DFT results

compound  symmetry  system  method  remark  result
KMnCl3  P4/mbm  (100) surface, 6.9 Å film  DFT (r2SCAN)  not the ground state  electron affinity χ 2.87 eV
(100) Sr<sub>2</sub>HfSnO<sub>6</sub> surface  I4/m, no. 87  11.4 Å thick layer  DFT (r2SCAN)  -  electron affinity χ 3.08 eV
La<sub>5</sub>Si<sub>2</sub>Te  Fmmm, no. 69  neutral Te on the Si site (Te<sub>Si</sub>) (site 1 of 2), pure-element reservoirs, 32-atom supercell  SCAN+rVV10  doubtful: it includes the strain energy of another functional's geometry  defect formation enthalpy ΔH<sub>f</sub> -1.33 eV
Pt<sub>4</sub>Au<sub>3</sub>  R-3m, no. 166  substitutional Pd impurity at the Pt site (Pd<sub>Pt</sub>) (site 1 of 2), x_Pd = 25%  DFT (r2SCAN)  -  density of electronic states g(E) within roughly 0.4 eV on either side of the Fermi level 0.953 states/eV per atom